[PBE] ZrSi in Cmmm, with the lattice vectors of TiSi: density of electronic states g(E) within roughly 0.2 eV on either side of the Fermi level = 0.341 states/eV per atom, arithmetic mean of the Voigt and Reuss shear moduli = 97.67 GPa, aggregate Young's modulus Y (VRH) = 259.3 GPa, ν_VRH = 0.328, aggregate compressional wave velocity VP = 7.494 km/s, transverse elastic wave velocity in the polycrystal = 3.795 km/s